DFT results

Tl3GdS3 (P21/m) by r²SCAN+rVV10 → electrons per atom (filled shells, Tl 6s) 1.8, band centre from the valence band top (filled shells, Tl 6s) -4.35 eV, electrons per atom (filled shells, Tl 6p) 1.0, electrons per atom (filled shells, Gd 5d) 1.8, electrons per atom (filled shells, Gd 4f) 7.1, band centre from the valence band top (filled shells, Gd 4f) -4.22 eV
FeCo7Ni2 (P-1) by r²SCAN → volume 10.8 Å³ per atom
Hf2TaAl (P4/mmm) by r²SCAN → colour CIELAB (L*) 79, colour CIELAB (a*) 0.00, colour CIELAB (b*) 0.00, colour CIELAB (C*) 0.00
CsNa2CrO4 (I-42m) by r²SCAN+U shifted to the HSE06 gap → refractive index at long wavelengths 1.76, electronic permittivity 3.11, refractive index at 589 nm 1.80, birefringence at long wavelengths 0.013, birefringence at 589 nm 0.023, onset of direct absorption at 1 per μm 4.23 eV
La2MgNi3Sn4 (P-4m2) by r²SCAN → bulk modulus 87 GPa
Cs2TiPo3 (Cmcm) by r²SCAN+rVV10 → formation energy -0.91 eV per atom
Zr6VIr5 (Cmmm) by r²SCAN → states at the Fermi level 0.60 per eV per atom
Ba2Mg3Au2 (C2/m) by r²SCAN → elastic constant (C11) 46.6 GPa, elastic constant (C12) 27.8 GPa, elastic constant (C13) 22.0 GPa, elastic constant (C22) 56.8 GPa, elastic constant (C23) 29.7 GPa, elastic constant (C33) 45.6 GPa
NaMn5Cl12 (C2/m) by r²SCAN+U+rVV10 → formation energy -1.59 eV per atom
BaPd2SnS4 (C2) by r²SCAN → energy above hull 105 meV/atom, cohesive energy 4.07 eV/atom, density 5.39 g/cm³, formation energy with spin-orbit coupling -0.905 eV/atom
Ti8C4ON3 (R-3m) by r²SCAN → absorption of a small sphere in water (400 to 700 nm) 18 μm²/μm³, absorption of a small sphere in water (700 to 1350 nm) 11 μm²/μm³
Co3P6O20 (C2221) by r²SCAN+U → other spins edge below the valence band top 0.09 eV, other spins edge above the conduction band bottom 0.98 eV
Nb2TeO8 (C2/m) by r²SCAN → mean electron effective mass 0.77 electron masses
Sc6SnAs2Te3 (C2/m) by r²SCAN → formation energy -1.34 eV per atom
ScAgAu2Al2 (P-3m1) by r²SCAN → states at the Fermi level per eV per atom of its element (Sc 3d) 1.13, states at the Fermi level per eV per atom of its element (Ag 4d) 0.077, states at the Fermi level per eV per atom of its element (Au 5d) 0.097, states at the Fermi level per eV per atom of its element (Al 3p) 0.38
Sc3Pt2Si3 (Cmcm) by r²SCAN → colour CIELAB (L*) 73, colour CIELAB (a*) 1, colour CIELAB (b*) 1, colour CIELAB (C*) 1
Cs3Cu2Cl5 (Pnma) by r²SCAN+rVV10 → electron mass (along b) 0.41 m_e, electron mass (along c) 0.43 m_e, electron mass (along a) 0.45 m_e
Cu2InGaSe4 (I-4) by r²SCAN → electron density of states mass 0.056 m_e, effective density of conduction states at 300 K 3.4e+17 per cm³, distance to the next conduction band 1.78 eV, hole mass 0.79 m_e, hole density of states mass 1.6 m_e, effective density of valence states at 300 K 4.9e+19 per cm³
CrPd5Bi (P4/mmm) by r²SCAN → field gradient Vzz (Bi) -20.8 ×10²¹ V/m², field gradient's asymmetry (Bi) 0.00, quadrupole coupling size (Bi) 213 MHz, highest NQR line (Bi) 35.4 MHz
V6CrRu5 (Immm) by r²SCAN → bulk modulus 225 GPa
Zr4Ru7Ge6 (Im-3m) by r²SCAN → quadrupole coupling size (Ge) 6.63 MHz, highest NQR line (Ge) 1.11 MHz
PbIn2NpCl8 (P2/m) by r²SCAN+rVV10 shifted to the HSE06 gap → refractive index at long wavelengths 2.03, electronic permittivity 4.13, refractive index at 589 nm 1.94, birefringence at long wavelengths 0.221, birefringence at 589 nm 0.209, onset of direct absorption at 1 per μm 1.83 eV
Y2Pd5Cu2Zn (P4/mbm) by r²SCAN → interband ε2 (0.5 eV) 76, interband ε2 (0.75 eV) 54, interband ε2 (1 eV) 39, interband ε2 (1.25 eV) 31, interband ε2 (1.5 eV) 31, interband ε2 (2 eV) 22
cobalt blue (CoAl2O4) by r²SCAN+U → shear modulus 100 GPa, Young's modulus 260 GPa, Poisson ratio 0.30, density 4.41 g/cm³, hydrostatic bulk modulus 211 GPa, universal anisotropy index 0.80 [experiment: Young's modulus 285 GPa (ceramic, 298 K, extrapolated to zero porosity), density 4370 kg/m³, or 4.37 g/cm³ (291 K)]